* Gd1 P1 S3 Se1 (P21/m, No. 11): r2SCAN+rVV10 shifted to the HSE06 gap 589 nm refractive index for polarization 8° off the c-axis 2.46, nb(589 nm) 2.55, refractive index (589 nm, nearly ⊥ bc plane) 2.63
* Mo2 Na3 O6 Sc1 (C2/m, No. 12): r2SCAN+U shifted to the HSE06 gap index of refraction at 589 nm for light polarized perpendicular to the ab-plane 1.98, refractive index na at 589 nm 2.20, nb(589 nm) 2.20
* Np1 O4 Rb1 (P21/c, No. 14): r2SCAN shifted to the HSE06 gap index of refraction at 30° to the a-axis for a wavelength of 589 nm 2.00, nb(589 nm) 2.01, 589 nm refractive index for polarization 32° off the c-axis 2.10
* BaHgPaBr6 (P-31c): r2SCAN+rVV10 shifted to the HSE06 gap ordinary index no at 589 nm (E ⊥ c) 1.83, refractive index at 589 nm for light polarized along c 1.81
* F2 Na2 S2 Sn1 (C2/m, No. 12): r2SCAN shifted to the HSE06 gap index of refraction at 57° to the a-axis for a wavelength of 589 nm 1.78, 589 nm refractive index for polarization 26° off the c-axis 2.06, nb(589 nm) 2.17
* Fr2 H4 Mg1 (I4/mmm, No. 139): r2SCAN shifted to the HSE06 gap ordinary index no at 589 nm (E ⊥ c) 1.96, refractive index at 589 nm for light polarized along c 1.94
* Ba1 La1 Np1 O6 (P-31c, No. 163): r2SCAN shifted to the HSE06 gap+SOC ordinary index no at 589 nm (E ⊥ c) 2.08, refractive index at 589 nm for light polarized along c 1.92
* Cl2 H1 Sm1 (R3m, No. 160): r2SCAN+rVV10 shifted to the HSE06 gap ordinary index no at 589 nm (E ⊥ c) 2.05, refractive index at 589 nm for light polarized along c 1.90
* C15H10O2 (P-1, No. 2): r2SCAN+rVV10 shifted to the HSE06 gap 589 nm refractive index for polarization 42° off the c-axis 1.53, index of refraction at 32° to the a-axis for a wavelength of 589 nm 2.06, 589 nm refractive index for polarization 50° off the c-axis 2.80
* La(SeO4)Cl (C2/m): r2SCAN shifted to the HSE06 gap nb(589 nm) 1.73, 589 nm refractive index for polarization 3° off the c-axis 1.81, refractive index (589 nm, nearly ⊥ bc plane) 1.84
* Hg2 Si1 Te4 (I-42m, No. 121): r2SCAN shifted to the HSE06 gap+SOC ordinary index no at 589 nm (E ⊥ c) 3.79, refractive index at 589 nm for light polarized along c 3.83
* Am1 Ba2 O6 Zr1 (P4/mmm, No. 123): r2SCAN shifted to the HSE06 gap ordinary index no at 589 nm (E ⊥ c) 2.09, refractive index at 589 nm for light polarized along c 2.11